First-principles data

TaNb2Rh3 (P4/mmm), neutral Ta vacancy, 24-atom cell, from the pure elements; r²SCAN; formation enthalpy 1.96 eV
Al3Cu (No. 139), Hg_Al center (site 1 of 2), 1 in 24; PET-OMat-S (machine-learned potential); substitution energy 0.58 eV